Relaxed structures from a DFT study of Ni on Ga's site at the As core of the Frank partial of vacancy type in GaAs (F-43m)

They can include metastable forms and reference structures, such as a clean host or a free molecule. Learned potentials proposed many of the starting structures, and made any amorphous part.

The defect in the dipole's cell (As308Ga307Ni, net moment 1 μB), relaxed in r2SCAN:
616
Lattice="21.3215 -21.2769 -1.8854 20.0624 21.2769 1.9412 0 0 16.0337" pbc="T T T"
As 23.972 -11.879 0.049
Ga 26.293 -11.049 0.028
As 26.293 -8.589 0.03
Ga 28.537 -7.614 -0.007
As 33.075 -7.477 0.027
Ga 7.868 -6.62 0.045
Ga 35.271 -6.272 0.047
As 28.513 -5.207 0.013
Ga 24.016 -4.547 0.038
As 7.914 -4.143 0.038
Ga 30.558 -3.886 0.025
As 35.279 -3.742 0.046
Ga 10.28 -3.598 -0.024
Ga 3.349 -2.953 0.032
As 24.106 -2.112 0.039
Ga 29.548 -1.702 0.03
Ga 26.371 -1.231 0.017
As 3.494 -0.47 0.047
As 37.707 -0.357 0.047
As 19.104 -18.342 0.09
Ga 21.492 -17.58 0.095
As 21.585 -15.118 0.073
Ga 23.946 -14.343 0.064
Ga 16.947 -14.1 0.074
As 17.003 -11.632 0.069
Ga 19.351 -10.948 0.063
Ga 12.43 -10.396 0.077
As 19.382 -8.497 0.063
As 12.445 -7.938 0.09
Ga 21.707 -7.756 0.051
Ga 14.81 -7.371 0.059
As 21.713 -5.309 0.054
As 14.842 -4.93 0.062
Ga 17.193 -4.318 0.073
Ga 37.635 -2.854 0.052
As 17.246 -1.898 0.098
Ga 19.562 -1.165 0.074
Ga 12.608 -0.566 0.172
Ga 14.967 2.156 0.315
As 12.681 1.746 1.358
As 7.355 6.171 1.942
Ga 9.533 7.436 1.879
As 14.013 7.589 1.947
As 9.572 9.938 1.885
As 16.286 10.995 1.947
Ga 11.685 11.303 1.916
As 27.481 -11.792 2.037
Ga 29.69 -10.615 1.978
As 29.76 -8.153 2.01
Ga 25.156 -7.77 2.037
Ga 31.892 -6.783 2.024
As 25.155 -5.318 2.041
Ga 27.415 -4.391 2.022
As 31.889 -4.273 2.032
As 4.515 -3.818 2.032
Ga 6.903 -3.118 2.044
Ga 34.054 -2.936 2.041
As 27.733 -1.959 2.026
Ga 23 -1.249 2.049
As 34.065 -0.306 2.037
Ga 4.816 0.334 2.024
Ga 38.949 0.455 2.048
Ga 31.875 0.993 2.028
As 22.995 1.179 2.043
Ga 25.304 1.952 2.029
As 4.972 2.826 2.005
As 32.155 3.477 2.019
Ga 34.54 4.032 2.021
As 25.302 4.36 2.022
Ga 27.647 4.93 2.019
Ga 13.922 5.175 2.041
Ga 20.813 5.31 2.037
As 34.652 6.52 2.01
As 27.726 7.364 2.003
As 20.855 7.747 1.983
Ga 30.105 7.868 2.006
Ga 16.268 8.543 1.965
Ga 23.167 8.486 1.991
As 30.126 10.326 1.998
As 23.192 10.929 1.978
Ga 25.532 11.614 1.986
Ga 18.593 11.85 1.962
As 25.567 14.063 1.977
As 18.628 14.31 1.952
Ga 20.969 15.1 1.964
As 21.04 17.561 1.957
As 22.684 -18.404 2.103
Ga 17.935 -17.49 2.092
As 25.128 -15.149 2.07
As 18.061 -15.01 2.079
Ga 20.423 -14.278 2.076
Ga 27.479 -14.3 2.051
As 20.48 -11.814 2.067
As 13.548 -11.332 2.068
Ga 22.818 -11.047 2.055
Ga 15.899 -10.71 2.071
As 22.844 -8.588 2.054
As 15.922 -8.256 2.071
As 8.962 -7.557 2.052
Ga 18.272 -7.619 2.068
Ga 11.31 -6.95 2.064
As 18.297 -5.181 2.074
As 11.323 -4.46 2.075
Ga 20.613 -4.452 2.061
Ga 13.725 -4.08 2.063
As 20.691 -2.015 2.067
As 13.713 -1.666 2.112
Ga 16.102 -1.056 2.096
As 7.193 -0.596 2.056
As 16.309 1.328 2.141
Ga 18.563 2.109 2.073
Ga 7.394 3.614 2.082
As 11.722 4.036 2.081
As 18.518 4.535 2.067
As 12.739 1.597 3.835
As 10.789 6.727 3.818
Ga 12.789 8.204 3.934
As 12.879 10.665 3.924
Ga 15.109 11.754 3.946
As 15.143 14.238 3.939
As 17.499 17.596 3.945
As 19.966 20.877 3.947
Ga 26.28 -11.042 4.04
As 26.286 -8.582 4.045
As 12.449 -7.933 4.042
Ga 28.522 -7.591 4.021
As 33.071 -7.446 4.034
Ga 35.274 -6.257 4.049
As 28.502 -5.19 4.034
Ga 24.017 -4.547 4.049
Ga 30.556 -3.884 4.037
As 35.279 -3.732 4.045
Ga 3.355 -2.946 4.026
Ga 29.548 -1.7 4.016
Ga 26.376 -1.232 4.044
As 3.501 -0.465 4
Ga 1.162 0.401 3.993
As 30.536 0.499 4.037
Ga 35.358 0.516 4.034
As 26.403 1.149 4.044
As 8.757 2.837 4.038
As 35.614 3.048 4.03
Ga 3.762 3.648 3.998
As 28.736 4.119 4.041
As 21.916 4.454 4.038
Ga 31.124 4.481 4.035
Ga 24.223 5.195 4.042
As 31.211 6.94 4.015
Ga 33.576 7.484 4.017
As 24.275 7.626 3.998
As 17.448 7.779 3.964
Ga 26.614 8.282 3.985
Ga 19.742 8.586 3.981
As 26.644 10.716 3.984
As 19.752 11.036 3.968
Ga 29.018 11.258 3.997
Ga 22.078 11.803 3.977
As 22.125 14.26 3.969
Ga 24.478 14.984 3.982
Ga 17.46 15.125 3.952
Ga 19.867 18.4 3.955
As 19.103 -18.342 4.1
Ga 21.492 -17.584 4.103
As 21.579 -15.119 4.083
Ga 23.937 -14.345 4.07
Ga 16.942 -14.104 4.08
As 23.964 -11.879 4.061
As 17 -11.637 4.073
Ga 19.347 -10.95 4.071
Ga 12.437 -10.388 4.057
As 19.381 -8.499 4.07
Ga 21.705 -7.756 4.059
Ga 14.812 -7.362 4.079
Ga 7.858 -6.629 4.055
As 21.714 -5.31 4.063
As 14.838 -4.921 4.088
Ga 17.193 -4.323 4.083
As 7.906 -4.159 4.054
Ga 37.637 -2.849 4.058
As 24.11 -2.113 4.054
As 17.25 -1.904 4.085
Ga 19.567 -1.165 4.066
As 37.707 -0.352 4.05
Ga 8.332 0.304 4.149
As 19.587 1.264 4.103
Ga 21.882 2.02 4.055
Ga 15.084 2.071 4.089
As 15.068 4.488 4.088
Ga 17.342 5.347 4.056
Ga 10.267 -3.61 4.178
Ga 12.774 -0.755 4.206
Ni 10.733 4.362 4.169
As 10.378 -1.2 4.81
Ga 28.616 1.828 4.799
Ga 9.53 7.531 5.734
Ga 7.434 3.622 5.949
As 7.382 6.188 5.931
As 14.1 7.625 5.906
As 9.55 10.01 5.861
Ga 11.68 11.345 5.904
Ga 27.48 -14.311 6.03
As 27.479 -11.8 6.043
Ga 29.685 -10.622 5.984
As 29.761 -8.159 6.025
Ga 31.89 -6.778 6.039
Ga 27.414 -4.385 6.046
As 31.887 -4.266 6.047
As 4.47 -3.846 6.035
Ga 6.835 -3.152 6.039
As 27.751 -1.955 6.046
As 6.936 -0.626 6.013
As 34.126 -0.336 6.046
Ga 4.677 0.351 6.025
Ga 31.935 0.872 6.038
Ga 25.234 1.912 6.042
As 4.979 2.832 6.006
As 32.152 3.414 6.028
Ga 34.524 4.023 6.032
As 25.344 4.342 6.027
Ga 27.673 5.065 6.023
Ga 20.797 5.298 6.034
As 34.647 6.512 6.024
As 27.712 7.462 6.009
As 20.856 7.739 5.992
Ga 30.107 7.887 6.013
Ga 23.169 8.484 5.999
Ga 16.333 8.575 5.963
As 30.132 10.341 6.005
As 23.189 10.925 5.985
As 16.31 11.02 5.952
Ga 25.532 11.59 5.993
Ga 18.613 11.866 5.968
As 25.563 14.043 5.987
As 18.638 14.322 5.958
Ga 20.977 15.108 5.968
As 21.046 17.567 5.959
As 22.688 -18.407 6.112
Ga 17.93 -17.488 6.099
As 25.127 -15.15 6.077
As 18.056 -15.007 6.088
Ga 20.417 -14.276 6.084
As 20.475 -11.812 6.077
As 13.536 -11.311 6.076
Ga 22.812 -11.043 6.064
Ga 15.896 -10.725 6.077
As 22.84 -8.584 6.064
As 15.923 -8.279 6.075
Ga 25.151 -7.764 6.051
As 8.969 -7.573 6.058
Ga 18.269 -7.63 6.077
Ga 11.354 -7.095 6.073
As 25.154 -5.313 6.055
As 18.294 -5.195 6.082
As 11.408 -4.67 6.074
Ga 20.609 -4.462 6.07
Ga 13.75 -4.049 6.116
Ga 34.069 -2.951 6.052
As 20.67 -2.028 6.074
Ga 22.983 -1.261 6.059
Ga 16.221 -1.053 6.126
Ga 38.957 0.454 6.057
As 22.957 1.166 6.058
Ga 18.44 2.114 6.101
As 18.491 4.539 6.053
Ga 13.895 5.224 6.105
As 13.881 -1.619 6.183
As 16.127 1.35 6.165
As 11.462 4.731 6.424
As 10.33 -1.229 7.334
Ga 28.617 1.831 7.273
As 10.876 6.895 7.645
Ga 12.923 8.291 7.879
As 12.898 10.722 7.909
Ga 15.136 11.784 7.947
As 15.15 14.261 7.944
Ga 26.279 -11.042 8.043
Ga 28.528 -7.604 8.038
As 33.073 -7.47 8.04
As 7.897 -4.172 8.04
Ga 10.265 -3.651 7.979
Ga 3.352 -2.958 8.04
Ga 26.373 -1.229 8.041
As 3.495 -0.475 8.046
Ga 8.244 0.122 7.966
Ga 1.159 0.398 8.03
As 30.535 0.5 8.037
As 26.406 1.152 8.038
As 8.545 2.639 8.041
As 35.612 3.045 8.037
Ga 3.769 3.648 7.992
As 28.736 4.126 8.01
As 21.919 4.452 8.032
Ga 31.125 4.483 8.017
Ga 24.224 5.193 8.01
As 31.21 6.942 8.016
Ga 33.57 7.498 8.022
As 24.269 7.623 8.009
As 17.457 7.783 7.983
Ga 26.609 8.274 8.03
Ga 19.75 8.584 7.994
As 26.636 10.707 8.009
As 19.752 11.033 7.977
Ga 29.008 11.249 8.008
Ga 22.075 11.794 7.988
As 22.112 14.249 7.977
Ga 24.46 14.962 7.984
Ga 17.47 15.137 7.959
As 17.506 17.606 7.952
Ga 19.879 18.407 7.961
As 19.991 20.883 7.952
As 19.098 -18.343 8.104
Ga 21.484 -17.581 8.104
As 21.576 -15.118 8.088
Ga 23.933 -14.34 8.073
Ga 16.944 -14.098 8.093
As 23.962 -11.876 8.067
As 16.999 -11.631 8.088
Ga 19.347 -10.949 8.083
Ga 12.427 -10.402 8.094
As 26.286 -8.583 8.052
As 19.379 -8.498 8.083
As 12.443 -7.947 8.106
Ga 21.703 -7.756 8.072
Ga 14.815 -7.404 8.085
Ga 7.857 -6.64 8.055
Ga 35.275 -6.267 8.063
As 21.712 -5.31 8.075
As 28.507 -5.2 8.05
As 14.855 -4.976 8.094
Ga 24.014 -4.546 8.062
Ga 17.2 -4.344 8.096
Ga 30.557 -3.885 8.056
As 35.279 -3.739 8.063
Ga 37.637 -2.852 8.069
As 24.108 -2.112 8.062
As 17.271 -1.927 8.128
Ga 29.549 -1.7 8.054
Ga 19.581 -1.178 8.097
Ga 12.63 -0.735 8.11
As 37.706 -0.356 8.062
Ga 35.357 0.513 8.06
As 19.596 1.253 8.073
Ga 21.887 2.018 8.066
As 15.08 4.536 8.11
Ga 17.381 5.351 8.063
Ga 15.034 2.148 8.218
Ga 10.921 3.437 8.419
As 12.673 1.621 8.883
Ga 9.534 7.389 9.715
As 9.58 9.913 9.819
As 7.369 6.121 9.908
As 14.092 7.67 9.923
Ga 11.687 11.311 9.909
Ga 27.484 -14.312 10.025
As 27.486 -11.811 10.034
Ga 29.726 -10.703 9.977
As 29.781 -8.22 10.021
Ga 31.896 -6.808 10.048
As 4.49 -3.847 10.047
Ga 4.791 0.303 10.035
Ga 31.876 0.992 10.046
As 4.964 2.802 10.016
Ga 7.381 3.548 10.022
As 32.154 3.477 10.037
Ga 34.538 4.032 10.039
As 25.302 4.361 10.034
As 18.532 4.526 10.048
Ga 27.647 4.929 10.034
Ga 20.826 5.304 10.035
As 34.649 6.521 10.028
As 27.723 7.362 10.02
As 20.85 7.742 10.011
Ga 30.101 7.866 10.023
Ga 23.164 8.48 10.013
Ga 16.341 8.585 9.98
As 30.121 10.323 10.014
As 23.187 10.922 9.997
As 16.311 11.027 9.961
Ga 25.525 11.603 10.003
Ga 18.615 11.866 9.978
As 25.557 14.049 9.992
As 18.637 14.322 9.968
Ga 20.976 15.105 9.979
As 21.043 17.564 9.971
As 22.669 -18.41 10.11
Ga 17.933 -17.491 10.109
As 25.128 -15.154 10.067
As 18.059 -15.01 10.097
Ga 20.421 -14.279 10.094
As 20.478 -11.815 10.086
As 13.545 -11.333 10.088
Ga 22.815 -11.047 10.075
Ga 15.898 -10.716 10.096
As 22.841 -8.589 10.074
As 15.922 -8.265 10.104
Ga 25.152 -7.77 10.06
As 8.954 -7.564 10.069
Ga 18.271 -7.626 10.092
Ga 11.304 -6.967 10.082
As 25.153 -5.318 10.064
As 18.298 -5.189 10.103
As 11.316 -4.481 10.09
Ga 20.613 -4.457 10.085
Ga 27.412 -4.389 10.055
As 31.894 -4.292 10.054
Ga 13.725 -4.129 10.089
Ga 6.876 -3.193 10.058
Ga 34.055 -2.943 10.061
As 20.695 -2.02 10.094
As 27.73 -1.958 10.055
As 13.708 -1.726 10.109
Ga 23.003 -1.25 10.072
Ga 16.093 -1.087 10.099
As 7.138 -0.695 10.057
As 34.064 -0.31 10.055
Ga 38.946 0.453 10.064
As 22.998 1.177 10.073
As 16.257 1.307 10.12
Ga 25.305 1.954 10.053
Ga 18.532 2.099 10.082
Ga 13.98 5.279 10.145
As 11.561 4.758 10.573
As 12.718 1.538 11.364
As 10.829 6.88 11.691
Ga 12.899 8.268 11.916
As 12.886 10.701 11.931
Ga 28.543 -7.629 12.032
As 28.517 -5.219 12.046
Ga 3.342 -2.967 12.044
Ga 29.549 -1.707 12.031
As 3.482 -0.484 12.013
Ga 1.148 0.393 12.008
Ga 15.045 2.13 12.043
As 35.613 3.047 12.047
Ga 3.737 3.647 11.997
As 21.919 4.452 12.045
As 31.21 6.94 12.033
Ga 33.574 7.483 12.036
As 24.271 7.622 12.019
As 17.442 7.782 12.003
Ga 26.611 8.277 12.004
Ga 19.738 8.586 12.015
As 26.64 10.711 12.002
As 19.747 11.032 11.99
Ga 29.014 11.252 12.015
Ga 15.128 11.763 11.964
Ga 22.073 11.794 11.999
As 15.146 14.242 11.956
As 22.113 14.249 11.987
Ga 24.465 14.961 11.998
Ga 17.463 15.125 11.97
As 17.499 17.595 11.962
Ga 19.867 18.397 11.97
As 19.963 20.874 11.959
As 19.103 -18.344 12.115
Ga 21.491 -17.584 12.12
As 21.587 -15.121 12.096
Ga 23.949 -14.348 12.084
Ga 16.943 -14.107 12.1
As 23.973 -11.883 12.074
As 17 -11.641 12.096
Ga 26.295 -11.055 12.052
Ga 19.348 -10.953 12.092
Ga 12.436 -10.387 12.078
As 26.295 -8.594 12.056
As 19.381 -8.502 12.093
As 12.446 -7.93 12.065
Ga 21.705 -7.759 12.08
As 33.074 -7.486 12.055
Ga 14.809 -7.358 12.111
Ga 7.858 -6.638 12.078
Ga 35.272 -6.275 12.071
As 21.714 -5.313 12.085
As 14.83 -4.912 12.128
Ga 24.015 -4.548 12.069
Ga 17.186 -4.32 12.102
As 7.898 -4.167 12.085
Ga 30.559 -3.892 12.054
As 35.279 -3.745 12.063
Ga 37.635 -2.855 12.077
As 24.108 -2.114 12.076
As 17.235 -1.898 12.102
Ga 19.555 -1.164 12.082
Ga 26.371 -1.23 12.065
Ga 12.691 -0.77 12.141
As 37.706 -0.357 12.068
As 30.537 0.494 12.054
Ga 35.357 0.512 12.051
As 26.404 1.15 12.065
As 19.55 1.266 12.12
Ga 21.857 2.019 12.071
As 8.541 2.61 12.068
As 28.734 4.118 12.059
As 15.181 4.517 12.084
Ga 31.122 4.481 12.054
Ga 24.226 5.192 12.054
Ga 17.445 5.353 12.056
Ga 10.262 -3.632 12.197
Ga 8.226 0.112 12.159
Ga 11.008 3.127 12.27
As 10.341 -1.202 12.833
Ga 28.619 1.826 12.816
Ga 9.537 7.315 13.84
As 9.601 9.855 13.844
As 7.329 6.136 13.914
As 13.98 7.489 13.949
Ga 11.688 11.29 13.943
Ga 29.738 -10.713 13.999
As 29.786 -8.225 14.025
Ga 27.418 -4.393 14.048
Ga 4.643 0.333 14.041
As 4.915 2.815 14.005
As 32.151 3.412 14.045
Ga 7.322 3.591 14.025
Ga 34.524 4.022 14.05
As 25.338 4.344 14.046
Ga 27.669 5.063 14.041
As 34.648 6.511 14.042
As 27.712 7.46 14.027
As 20.853 7.735 14.019
Ga 30.107 7.888 14.031
Ga 16.236 8.496 13.996
Ga 23.166 8.483 14.021
As 30.132 10.342 14.023
As 23.187 10.923 14.006
As 16.273 10.963 13.974
Ga 25.532 11.587 14.013
Ga 18.582 11.834 13.989
As 25.56 14.04 14.006
As 18.62 14.298 13.978
Ga 20.962 15.09 13.987
As 21.033 17.552 13.977
As 22.683 -18.407 14.129
Ga 17.934 -17.49 14.117
As 25.135 -15.153 14.091
As 18.063 -15.009 14.105
Ga 20.426 -14.279 14.101
Ga 27.493 -14.318 14.076
As 20.483 -11.815 14.093
As 27.494 -11.815 14.052
As 13.536 -11.311 14.095
Ga 22.821 -11.049 14.08
Ga 15.896 -10.723 14.097
As 22.846 -8.59 14.08
As 15.922 -8.275 14.098
Ga 25.157 -7.773 14.062
As 8.974 -7.564 14.082
Ga 18.268 -7.624 14.095
Ga 11.357 -7.079 14.096
Ga 31.894 -6.803 14.055
As 25.158 -5.32 14.067
As 18.29 -5.187 14.101
As 11.405 -4.645 14.106
Ga 20.605 -4.458 14.087
As 31.893 -4.285 14.058
Ga 13.73 -3.964 14.13
As 4.461 -3.85 14.058
Ga 6.826 -3.163 14.08
Ga 34.069 -2.959 14.068
As 20.66 -2.023 14.091
As 27.75 -1.962 14.054
Ga 22.974 -1.259 14.075
Ga 16.189 -1.016 14.123
As 6.905 -0.637 14.093
As 34.126 -0.34 14.063
Ga 38.955 0.451 14.074
Ga 31.935 0.87 14.054
As 22.947 1.168 14.068
Ga 25.227 1.915 14.055
Ga 18.368 2.115 14.109
As 18.53 4.535 14.072
Ga 13.894 5.031 14.075
Ga 20.825 5.293 14.052
As 13.823 -1.492 14.194
As 16.016 1.383 14.185
As 12.176 3.293 14.349
Ga 28.617 1.83 15.288
As 10.336 -1.143 15.368
Ga 10.688 4.277 15.948
As 10.693 6.787 15.873
As 12.868 10.626 15.95
Ga 8.272 0.252 15.979
As 26.403 1.151 16.047
As 8.522 2.833 16.038
Ga 3.76 3.649 16.029
As 28.734 4.125 16.028
Ga 31.123 4.482 16.033
Ga 24.223 5.194 16.036
As 31.211 6.942 16.033
Ga 33.571 7.498 16.04
As 24.275 7.624 16.027
As 17.428 7.774 16.005
Ga 12.812 8.151 15.951
Ga 26.614 8.277 16.048
Ga 19.725 8.583 16.011
As 26.641 10.711 16.028
As 19.742 11.029 15.996
Ga 29.013 11.255 16.028
Ga 15.097 11.736 15.97
Ga 22.068 11.791 16.006
As 15.137 14.227 15.965
As 22.106 14.245 15.996
Ga 24.456 14.959 16.003
Ga 17.455 15.118 15.978
As 17.499 17.592 15.97
Ga 19.871 18.399 15.981
As 19.987 20.877 15.972
Ga 1.157 0.397 16.051
As 30.534 0.498 16.053
Ga 35.358 0.513 16.075
As 19.573 1.265 16.071
Ga 21.871 2.021 16.07
As 35.615 3.045 16.053
As 15.16 4.532 16.099
As 21.916 4.454 16.065
Ga 17.428 5.344 16.082
